[HSE06-D3(BJ)//r²SCAN+rVV10] amorphous HfO2 with 6.7 OH/nm², methoxo(methyl)bis(methylcyclopentadienyl)hafnium adsorbed on a full inhibitor layer of trimethoxy(propyl)silane (bound by Si(nPr)(OMe)3 + H* → SiC5H13O2* + CH4O; 2.5 per nm²), less one molecule per cell,, 1.19 nm² surface unit cell (remark: not checked against measurements; one patch of a glass that a learned potential made): energy change on adsorption of the intact molecule (negative if bound) = -1.21 eV